Within r2SCAN, CePd6Sb [P63/mmc] is found to have a density of 11.01 g/cm^3, an energy above the lowest-energy combination of other phases of 49 meV/atom, an E_coh of 4.47 eV atom⁻¹ and a DOS at E_F of 0.75 per eV per atom.

CoFe2V3O8 [R-3m] was studied in r2SCAN, where its density equals 5.17 g/cm^3 and its DOS at E_F equals 0.82 per eV per atom.

SiAs2 (silicon diarsenide) [P-3] was studied in r2SCAN+rVV10, where its density equals 4.44 g/cm^3, its E_coh equals 3.64 eV atom⁻¹ and its DOS at E_F equals 0.145 per eV per atom. When SiAs2 (Pbam) is measured, the density is 4.3 g/cm³.

Mo2O5 (molybdenum(V) oxide) [C2/c] was studied in r2SCAN+U, where its density equals 4.19 g/cm^3, its energy above the lowest-energy combination of other phases equals 43 meV/atom and its DOS at E_F equals 0.04 per eV per atom.

NaOCN (sodium cyanate) [Cm] was studied in r2SCAN, where its density equals 1.96 g/cm^3 and its E_coh equals 5.12 eV atom⁻¹.

MnFeO3 [C2/m] was studied in r2SCAN, where its density equals 4.76 g/cm^3, its energy above the lowest-energy combination of other phases equals 30 meV/atom and its E_coh equals 5.13 eV atom⁻¹. As measured, MnFeO3 (bixbyite, Ia-3) has a density of 5.032 g/cm³ (X-ray).

Within r2SCAN, Cs2Cd6O7 [P42/mnm] is found to have a density of 6.92 g/cm^3, an energy above the lowest-energy combination of other phases of 33 meV/atom and an E_coh of 3.07 eV atom⁻¹.

Fe2BO4 [Fd-3m] was studied in PBE, where its density equals 5.09 g/cm^3, its energy above the lowest-energy combination of other phases equals 218 meV/atom, its E_coh equals 5.50 eV atom⁻¹ and its DOS at E_F equals 0.35 per eV per atom.